With r2SCAN, we obtain for In substituting for Mg in BaMgGa [P4/nmm] (1 in 8) a substitution energy of -0.71 eV.
Calculations on Rb at the Sr position (RbSr) (site 2 of 2) in Sr3Ti2RuO9 [P-3m1] (1 out of 6) with r²SCAN+rVV10 yield a substitution energy of 3.73 eV.
Calculations on Hg substituting for Cd in K2BaCd2Te4 [P-1] (1 in 6) with PET-OMat-S+D3(BJ) (machine-learned potential) yield a substitution energy of 0.50 eV.
Calculations on Co at the Ni position (CoNi) (4-fold site) in CaLa2Ni4Ga2 [C2/m] (1 out of 12) with r²SCAN+rVV10 (remark: doubtful: it includes the strain energy of another functional's geometry) yield a substitution energy of 0.82 eV.
With r²SCAN+D3(BJ), we obtain for Bi substituting for Sn (next to 3 S and 3 Se) in Sn2GeS2Se4 [P3m1] (1 in 8) a substitution energy of 1.33 eV.
With r2SCAN, we obtain for Ta at the Sc position (TaSc) (15-fold site) in Sc2Ni12P7 [P-6] (1 out of 4) a substitution energy of 2.26 eV.
Calculations on Cd at the W position (CdW) in monoclinic MgWO4 (1 out of 4) with r²SCAN+rVV10 yield a substitution energy of 12.33 eV.
With r2SCAN, we obtain for Na at the Sr position (NaSr) in SrCaHgP2 [Cmc2_1] (1 out of 6) a substitution energy of 2.37 eV.
Calculations on Ge at the Bi position (GeBi) (site 2 of 2) in LaY5Bi6 [C2/m] (1 out of 18) with PET-OMat-S (machine-learned potential) yield a substitution energy of 0.39 eV.
Calculations on Se at the C position (SeC) (site 2 of 2) in AgC2N3 [Pnma] (1 out of 16) with PBEsol yield a substitution energy of 2.00 eV.
With PBEsol, we obtain for B at the Si position (BSi) (site 4 of 5) in Ge2Si5C [Cm] (1 out of 30) a substitution energy of 1.53 eV.
Calculations on Zn at the Mg position (ZnMg) in MgHg2Te3 [Imm2] (1 out of 5) with PBEsol yield a substitution energy of 0.84 eV.